formula & symmetry & system & theory & result \\
\hline
AgTaWO6(110) & Ima2 & - & r²SCAN+rVV10 & surface energy σ 1.0 J/m² \\
yttrium orthoaluminate (YAlO3) & Pnma & - & an optimally tuned hybrid (PBE-based, with a spin-orbit correction) & calculated band gap indirectness (E_dir − Eg) from the optimally tuned hybrid 0.00 eV \\
Ca4Bi6O13 & Amm2 & - & r²SCAN+rVV10 & ν_NQR of the highest-frequency ²⁰⁹Bi line 131.6 MHz \\
vacancy-ordered double perovskite Cs2TeCl6 & Fm-3m & - & Boltzmann equation in r²SCAN & mean relative phonon linewidth at 300 K (r2SCAN) 11.6 % \\
InSnS3 & R-3 & - & r²SCAN+rVV10 & atomic volume 24 Å³ per atom \\
Zr8O3N(100) & C2/m & - & r²SCAN & surface energy σ 1.8 J/m² \\
langasite-type La3Ga5SnO14 & - & - & r²SCAN & formation enthalpy -2.6 eV atom⁻¹ \\
Ta4BS5 & C2/m & - & r²SCAN & bulk modulus K 93 GPa \\
MgPt7(331) & Fm-3m & - & r²SCAN & surface energy σ 1.9 J/m² \\
CaCu2O2(001) & P41212 & - & r²SCAN & surface energy σ 1.0 J/m² \\
TiTcB2(100) & Pnma & - & r²SCAN & electron work function 3.6 eV \\
ZnIn2SnO6 & Ibca & temperature: 300 & r²SCAN & maximum directional lattice thermal conductivity at 300 K from the Boltzmann transport equation with r2SCAN 5.45 W/m-K; average lattice thermal conductivity κL at 300 K without isotope scattering (Boltzmann transport equation, r2SCAN) 5.40 W/m-K; four-phonon contribution to the total scattering rate of heat-carrying phonons at 300 K (BTE, r2SCAN) 8.0 %; r2SCAN BTE mean free path Λ50 at 50% thermal conductivity accumulation at 300 K 64.3 nm; lattice thermal conductivity along the a axis at 300 K from the Boltzmann transport equation with r2SCAN 5.34 W/m-K; r2SCAN lattice thermal conductivity κL in the b direction at 300 K from the phonon Boltzmann equation 5.35 W/m-K \\
Gd6WO12 & R-3 & - & HSE & calculated min. direct gap 4.45 eV \\
Ba2In2O5 & Ima2 & - & r²SCANh, of the electrons alone, at long wavelengths & n_max − n_min 0.074; index of refraction (n) 1.978 \\
Hg3Pb4 & Cm & - & r²SCAN & atomic volume 28 Å³ per atom \\
CsPb3Bi & I4mm & - & Meep, on r²SCAN+rVV10 & extinction ratio of the wire grid at 193 nm 2.2 dB; wire-grid transmission for the passed polarisation at 193 nm 22 % \\
PbZrO4 & P2/c & wavelength: 248, thickness: 2000, diameter: 50, bias: 3, gap: HSE06, bands: semilocal & a photodiode's simulation (drift-diffusion, with HSE06's gap and AMSET on r²SCAN's bands) & photodetector bandwidth 3.71 GHz; quantum efficiency under 248 nm illumination 100 %; bandwidth-efficiency product 3.71 GHz; J_sat 410.1 A/cm² \\
Y3Rh7P4 & C2/m & - & r²SCAN & theoretical density 8.39 g/cm^3; formation energy with respect to competing phases 10 meV/atom; cohesive energy 5.74 eV atom⁻¹; density of states at the Fermi level 0.59 per eV per atom \\
Na4Cu3FeO8 & R-3m & - & r²SCAN & theoretical density 4.76 g/cm^3; formation energy with respect to competing phases 53 meV/atom; cohesive energy 3.98 eV atom⁻¹ \\
In4AsP3 & Amm2 & - & G0W0 with spin-orbit coupling & calculated Eg 1.1 eV \\
BiCuS2 & Pnma & gap: own, wavelength: 365, period: 100, width: 30, height: 150 & Meep, on r²SCAN & extinction ratio of the wire grid at 365 nm 26.0 dB; wire-grid transmission for the passed polarisation at 365 nm 66 % \\
HfNi2B2 & C2/c & - & r²SCAN & intermediate-to-maximum principal plasma frequency ratio 0.76; flat-surface solar absorptance 42 %; visible light transmittance of a film 10 nm thick 25 %; −ε1/ε2 at 633 nm 0.15; R(633 nm) 57 %; difference in reflectivity between polarization directions at a wavelength of 633 nm 10 points \\
Ag2CuPTe4 & Pmn21 & - & HSEsol & calculated Eg 0.4 eV \\
Y2MnFeO6 & P21/c & - & Boltzmann equation in r²SCAN & relative coherence contribution to the lattice thermal conductivity at 300 K (BTE, r2SCAN) 16.38 %; average phonon broadening relative to mode frequency at 300 K from the BTE with the r2SCAN functional 3.11 % \\